tetragonal (P42/nmc) ZrO2 with Mg on 3.12% of the cation sites, compensating vacancies on 1.56% of the O sites and uncompensated vacancies on 1.56% of the O sites, stress-free, one quasi-random Zr31MgO62 cell / LDA (remark: not checked against measurements) / calculated band gap (counting any defect levels) 1.0 eV
Mg-doped polar orthorhombic HfO<sub>2</sub> (Pca2₁) with Mg on 3.12% of cation sites and charge-compensating vacancies on 1.56% of O sites, ε = +2% (biaxial), (001) film, Hf<sub>31</sub>MgO<sub>63</sub> SQS supercell, uniform P reversal, oxygen moving across the cation planes via a Pbcm structure / HSE06 on r2SCAN+rVV10 geometries / calculated band gap (at the transition state) 4.9 eV
vacancy-compensated Er-doped HfO<sub>2</sub> in the antipolar Pbca structure, 6.25% Er on cation sites, 1.56% V_O on O sites, coherent with the (001) plane of the polar phase at +2% biaxial strain, in its own most stable orientation, one SQS supercell (Hf<sub>30</sub>Er<sub>2</sub>O<sub>63</sub>) / r2SCAN (remark: not checked against measurements; 4f levels left out) / calculated band gap (counting any defect levels) 4.4 eV
Ba-doped polar orthorhombic ZrO<sub>2</sub> (Pca2₁) with Ba on 6.25% of cation sites and charge-compensating vacancies on 3.12% of O sites, coherent with the (001) plane of the polar phase at -2% biaxial strain, in its own most stable orientation, one SQS supercell (Zr<sub>30</sub>Ba<sub>2</sub>O<sub>62</sub>) / HSE06 on r2SCAN+rVV10 geometries (remark: not checked against measurements) / calculated band gap (counting any defect levels) 5.3 eV
NaCl-type AlN with 8.33% Sr and 8.33% Si substitution on the cation sublattice, relaxed lattice parameters and positions (zero stress), one Al<sub>40</sub>Sr<sub>4</sub>Si<sub>4</sub>N<sub>48</sub> SQS, no configurational averaging / LDA (remark: the same calculation in HSE06 missed its lab check) / calculated band gap (counting any defect levels) 3.4 eV
NaCl-type AlN with 12.5% Mg and 12.5% Ge substitution on the cation sublattice, relaxed lattice parameters and positions (zero stress), one Al<sub>36</sub>Mg<sub>6</sub>Ge<sub>6</sub>N<sub>48</sub> SQS, no configurational averaging / HSE06 on r2SCAN+rVV10 geometries (remark: this method missed its lab check) / calculated band gap (counting any defect levels) 3.9 eV
non-polar orthorhombic (Pbcn) HfO2 with Al on 12.5% of the cation sites, Si on 6.25% of the cation sites and compensating vacancies on 3.12% of the O sites, stress-free, one quasi-random Hf26Al4Si2O62 cell / HSE06 on r2SCAN+rVV10 geometries (remark: not checked against measurements) / calculated band gap (counting any defect levels) 5.8 eV
(Al, Cl)-codoped ZrO<sub>2</sub> in the antipolar Pbca structure (6.25% cation and 3.12% anion substitution, respectively), relaxed lattice parameters and positions (zero stress), one Zr<sub>30</sub>Al<sub>2</sub>O<sub>62</sub>Cl<sub>2</sub> SQS, no configurational averaging / HSE06 on r2SCAN+rVV10 geometries (remark: not checked against measurements) / calculated band gap (counting any defect levels) 5.2 eV
tetragonal (P42/nmc) Hf<sub>0.5</sub>Zr<sub>0.5</sub>O<sub>2</sub> co-doped with 12.5 at.% Y and 6.25 at.% Mo (cation basis), relaxed lattice parameters and positions (zero stress), one Hf<sub>13</sub>Zr<sub>13</sub>Y<sub>4</sub>Mo<sub>2</sub>O<sub>64</sub> SQS, no configurational averaging / HSE06 on r2SCAN+rVV10 geometries (remark: not checked against measurements; the tetragonal cell is distorted, and is tetragonal only on average) / calculated band gap (counting any defect levels) 3.6 eV
ZrSSe (Se-Zr-S from the bottom) on ZrSe<sub>2</sub> bilayer in AbC AbC stacking, site order bottom to top, uppercase = anion, coherently strained layers / rev-vdW-DF2 with spin-orbit coupling (remark: not checked against measurements; rough, as the gap is nearly or fully closed) / calculated band gap 0.1 eV
rock salt GaN with Be on 8.33% of the cation sites and Hf on 8.33% of the cation sites, stress-free, one quasi-random Ga40Be4Hf4N48 cell / PBEsol (remark: the same calculation in HSE06 missed its lab check) / calculated band gap (counting any defect levels) 1.2 eV
perovskite BaTiO3 with 6 Ca for Ba and 6 Hf for Ti in 8 formula units, one quasi-random cell, stress-free, space group Cc / DD-PBE0 on r2SCAN+rVV10 geometries (remark: not checked against measurements) / calculated band gap 5.3 eV